Simulation summary

the aqueous cleavage of the Si-F bond of Si(OH)3-F by HO2⁻ (keeping its O-O bond), 3 further explicit waters, etchant at 1 mol/L, associative path by ωB97M-V/C-PCM//B3LYP-D4 (remark: this method missed its lab check) -> Gibbs free energy of the reactant complex relative to the separated reactants at 25 °C -28.4 kJ mol⁻¹, relative Gibbs energy of TS1 (Si-O formation, 25 °C, separated reactants taken as zero) 0.5 kJ mol⁻¹, ΔG(INT) vs. separated reactants (adduct, 25 °C) -27.2 kJ mol⁻¹, Gibbs energy of the Si–F cleavage transition state (TS2) at 25 °C measured from the reactants at infinite separation 0.0 kJ mol⁻¹, Gibbs free energy of the product complex relative to the separated reactants at 25 °C -27.2 kJ mol⁻¹